DFT results

Calculations on the point defect B$_\text{C}$ (site 4 of 6) in ordered SnSi$_{2.5}$Ge$_{0.5}$C$_3$ [R3m] (1 in every 18 substituted) with r²SCAN yield a substitution energy E$_{sub}$ of -0.5 eV.
Calculations on As substituting for Te in CsRbHgTe [F-43m] (1 in 8) with r²SCAN yield a substitution energy E$_{sub}$ of 2.9 eV.
With LDA, we obtain for Bi substituting for Sn (site 4 of 6) in AuCuInSn3 [P3m1] (1 in 18) (remark: doubtful: it includes the strain energy of another functional's geometry) a substitution energy E$_{sub}$ of 0.3 eV.
With GGA-PBEsol, we obtain for In substituting for Ge in Mg3ZnGe2O8 [R-3m] (1 in 4) a substitution energy E$_{sub}$ of 2.8 eV.
Calculations on Pb substituting for In in InAl7As8 [Pmm2] (1 in 4) with r2SCAN+rVV10 (remark: doubtful) yield a substitution energy E$_{sub}$ of 1.8 eV.
Calculations on As substituting for Sn (site 5 of 6) in Sn3Ge3Si [Cm] (1 in 18) with optB88-vdW (remark: doubtful: it includes the strain energy of another functional's geometry) yield a substitution energy E$_{sub}$ of 0.3 eV.
Calculations on the point defect Bi$_\text{Ta}$ in L12 Co$_3$Ta (1 in every 8 substituted) with HSE yield a substitution energy E$_{sub}$ of 2.8 eV.
With GGA-PBEsol, we obtain for Ti substituting for V in VPt3 [Pm-3m] (1 in 8) a substitution energy E$_{sub}$ of -1.6 eV.
Calculations on the point defect Pd$_\text{Cu}$ in CuBaSi [P-6m2] (1 in every 12 substituted) with MS0 (remark: doubtful: it includes the strain energy of another functional's geometry) yield a substitution energy E$_{sub}$ of -0.9 eV.
With LDA, we obtain for the point defect Mg$_\text{Na}$ in sodium gallate (NaGaO$_2$) [I-42d] (1 in every 8 substituted) (remark: doubtful: it includes the strain energy of another functional's geometry) a substitution energy E$_{sub}$ of 0.2 eV.
With HSE, we obtain for Zn substituting for Au (site 1 of 2) in YAu3 [Pmmn] (1 in 24) (remark: doubtful: it includes the strain energy of another functional's geometry) a substitution energy E$_{sub}$ of 0.3 eV.
Calculations on the point defect Te$_\text{Se}$ in ordered Mg$_{0.25}$Zn$_{0.75}$Se [P-43m] (1 in every 16 substituted) with LDA (remark: doubtful: it includes the strain energy of another functional's geometry) yield a substitution energy E$_{sub}$ of 0.7 eV.
Calculations on the point defect Sr$_\text{Ti}$ in AlB2-type titanium diboride [P6/mmm] (1 in every 8 substituted) with rMS-RPBEl (remark: doubtful: it includes the strain energy of another functional's geometry) yield a substitution energy E$_{sub}$ of 7.1 eV.
With OFR2, we obtain for Sb substituting for Pt in fluorite-type PtSn2 [Fm-3m] (1 in 8) (remark: doubtful: it includes the strain energy of another functional's geometry) a substitution energy E$_{sub}$ of 3.0 eV.
Calculations on Zn substituting for Cu in Zr3PdCu2Al3 [P-62m] (1 in 12) with HSE yield a substitution energy E$_{sub}$ of -0.3 eV.
With TM, we obtain for Na substituting for La in rhombohedral LaAlO3 [R-3c] (1 in 8) (remark: doubtful: it includes the strain energy of another functional's geometry) a substitution energy E$_{sub}$ of 8.1 eV.
With r2SCAN+SOC, we obtain for Cd substituting for Ag in PtPd9Ag2 [P4/mmm] (1 in 4) (remark: doubtful: it includes the strain energy of another functional's geometry) a substitution energy E$_{sub}$ of -1.1 eV.
With r²SCAN, we obtain for the point defect Cd$_\text{Ni}$ in L12 trinickel silicide (1 in every 24 substituted) a substitution energy E$_{sub}$ of 2.2 eV.
With vdW-DF-C09, we obtain for Au substituting for Bi in Pd3Bi3Sb [R-3] (1 in 12) (remark: doubtful: it includes the strain energy of another functional's geometry) a substitution energy E$_{sub}$ of 0.4 eV.
With rev-vdW-DF2, we obtain for the point defect Sb$_\text{Se}$ (site 6 of 8) in a sheet of Pt$_4$HfS$_2$Se$_8$ (1 in every 16 substituted) (remark: doubtful: it includes the strain energy of another functional's geometry) a substitution energy E$_{sub}$ of 0.6 eV.
With MACE-MPA-0 (machine-learned potential), we obtain for the point defect Au$_\text{Ru}$ in Ru$_2$La$_5$ [P-1] (1 in every 8 substituted) a substitution energy E$_{sub}$ of -0.8 eV.
With PET-MAD-S 1.6 (machine-learned potential), we obtain for a rubidium substitutional on potassium in KHgC2N2I [Cmcm, no. 63] (1 in 6) a substitution energy E$_{sub}$ of -0.1 eV.
Calculations on the point defect Se$_\text{B}$ in w-boron nitride (1 in every 24 substituted) with HSE (remark: doubtful: it includes the strain energy of another functional's geometry) yield a substitution energy E$_{sub}$ of 15.6 eV.
With r2SCAN+SOC, we obtain for the point defect K$_\text{La}$ (13-fold site) in AgRhLa$_2$Mg$_4$ [Amm2] (1 in every 8 substituted) (remark: doubtful: it includes the strain energy of another functional's geometry) a substitution energy E$_{sub}$ of 1.5 eV.